First-principles data

## SrCaSi<sub>2</sub>F<sub>12</sub> [R-3m, no. 166], gap: G0W0, wavelength: 157, thickness: 500
r2SCAN with independent particles and G0W0's gap, where absorption reaches 1 per μm results
remark: 0.71 eV above the gap
photon energy at α = 1 × 10⁴ cm⁻¹: 13.63 eV